Simulation summary

Crystal  Space group  Case  Theory  Remark  Result
reaction Ru(acac)3(g) + 3 chd(g) → Ru(s) + 9/2 cyclo[CH2CH2CH2CH2CHCH](g) + 6 CO(g)  -  acac: acetylacetonate, chd: 1,3-cyclohexadiene  ωB97M(2) with measured sublimation enthalpies  the same calculation in ωB97M-V missed its lab check  ΔH_298K for the reaction 0.54 eV
theta-alumina  -  H_{i}, charge 0, spin 1/2, about Cs symmetry, nucleus: Al with 6 O at 1.85 to 2.01 Å, 4.01 Å from the atom with the most spin, mean of 2 alike  r2SCAN on HSE06 geometries  this charge is never the stable one  aluminum-27 nuclear quadrupole coupling eQV_zz/h 2.88 MHz; N↑ − N↓ in the atom's Voronoi cell 0.005 electrons
HfZrO4 (HZO)  No. 7  Y_{Hf}, polar orthorhombic phase, Hf and Zr in alternate (001) planes, charge -1, atom: Hf with 7 O at 2.00 to 2.27 Å, 3.8 Å from the defect  PBEsol ΔSCF on r2SCAN geometries  such values missed their lab check, which had only other elements; the frozen core may make Hf's shifts 10 to 20% too large  change in hafnium 4f binding energy from its perfect-crystal value -0.21 eV
free pair of neutral bromine and hafnium atoms  -  lowest electronic state found, relative to the separate atoms  scalar-relativistic Hartree-Fock  not checked against measurements; lacks spin-orbit coupling, which matters here  interaction energy at a separation of 1.1 Å 135.3 eV; interaction energy at a separation of 1.2 Å 89.80 eV; interaction energy at a separation of 1.3 Å 60.35 eV; interaction energy at a separation of 1.4 Å 40.28 eV; interaction energy at a separation of 1.5 Å 26.28 eV; interaction energy at a separation of 1.6 Å 16.66 eV